DFT results

Formula  Symmetry  Method  Result
Ni3Co5Ru2  P3m1, trigonal  PET-OMat-S (machine-learned potential)  formation energy per atom 0.10 eV/atom
LiKO  Cmce, orthorhombic  DFT-r2SCAN  calculated direct gap Eg,dir 3.248 eV